First-principles data

O adatom on Si-terminated C54-TiSi2(111) with 13.2 preadsorbed Si atoms per nm², cell cross-section 1.36 nm^2 / rev-vdW-DF2 (remark: this method missed its lab check on clean surfaces; the search may have missed a lower arrangement of the layer) / formation energy (against H2O(g) and H2(g)) -0.92 eV / change in adsorption energy from the clean surface (positive if weaker) 0.19 eV